DFT results

r2SCAN predicts that a dilute solid solution of zirconium in B₃V in C2/m, no. 12 has a Zr solution enthalpy of -0.12 eV, an enthalpy of solution of Zr at saturation of 3.07 eV and a misfit volume of Zr of 9.4 Å^3.

r2SCAN predicts that a dilute solid solution of zirconium in N₆ScTi₄ in Cmcm, no. 63 has a Zr solution enthalpy of -4.31 eV, an enthalpy of solution of Zr at saturation of 0.04 eV and a misfit volume of Zr of 0.4 Å^3.

r2SCAN predicts that a dilute solid solution of zirconium in Ru₇Ta in P6̄m2, no. 187 has a Zr solution enthalpy of -0.58 eV, an enthalpy of solution of Zr at saturation of 0.86 eV and a misfit volume of Zr of 2.8 Å^3.

r2SCAN gives a dilute Zr solute in MnFe6Co5 in Cmmm a Zr solution enthalpy of 0.66 eV, an enthalpy of solution of Zr at saturation of 1.21 eV and a misfit volume of Zr of 9.3 Å^3.

r2SCAN gives a dilute Zr solute in Ta2N in P-31m a Zr solution enthalpy of -0.99 eV, an enthalpy of solution of Zr at saturation of 0.21 eV and a misfit volume of Zr of 3.2 Å^3.

r2SCAN predicts that a dilute solid solution of zirconium in CoHf₂Si₂ in C2/m, no. 12 has a Zr solution enthalpy of -1.53 eV, an enthalpy of solution of Zr at saturation of -0.01 eV and a misfit volume of Zr of 1.4 Å^3.

r2SCAN gives a dilute solid solution of zirconium in Co₄Fe₃Ge₂ in P3̄m1, no. 164 a Zr solution enthalpy of -0.25 eV, an enthalpy of solution of Zr at saturation of 1.71 eV and a misfit volume of Zr of 9.8 Å^3.